DFT results

Formula & Symmetry & Method & Volume [Å³ per atom] \\
\hline
hexagonal ZnNaAsO$_4$ & #173 & r2SCAN & 14 \\
Y5Sc4 & Fmmm & r2SCAN & 30 \\
tetragonal Ni$_9$MnSc$_2$ & #123 & r2SCAN & 12 \\
Cs3NaU3Se8 & R-3m & r2SCAN+rVV10 & 34 \\
orthorhombic AlFe$_6$Ti$_5$ & #71 & r2SCAN & 12 \\
monoclinic NpMnBr$_5$ & #15 & r2SCAN+U+rVV10 & 36 \\
TlRhCl6 & C2 & r2SCAN+rVV10 & 25 \\
Cs2NaSc3F12 & R-3m & r2SCAN & 18 \\
tetragonal TlCs$_2$IF$_2$ & #123 & r2SCAN+rVV10 & 33 \\
La4CuAl3 & P4/mmm & r2SCAN & 27 \\
rhombohedral CrTl$_3$Na$_3$O$_8$ & #166 & r2SCAN & 14 \\
Ca3Ni8Au & R3m & r2SCAN & 14 \\
triclinic Hg$_2$TlKCl$_8$ & #2 & r2SCAN+rVV10 & 28 \\
LiThAsO & P4/nmm & r2SCAN & 18 \\
monoclinic SnAuBaTe$_3$ & #11 & r2SCAN+rVV10 & 33 \\
orthorhombic RuWV$_6$ & #38 & r2SCAN & 14 \\
rhombohedral Ni$_8$MgLa$_3$ & #160 & r2SCAN & 15 \\
UHO & F-43m & r2SCAN & 14 \\
Cu4Au3Ga2 & C2/m & r2SCAN & 14 \\
SrYIrO6 & P-31c & r2SCAN & 15 \\
hexagonal Ga$_3$Pd$_2$Y$_3$Ge & #189 & r2SCAN & 20 \\
tetragonal PrCeO$_2$Te & #107 & r2SCAN & 22 \\
tetragonal Ga$_2$RuSc$_3$ & #123 & r2SCAN & 18 \\
triclinic cesium scandium tin fluoride (CsScSn₂F₈) & P1̄ & r2SCAN & 19 \\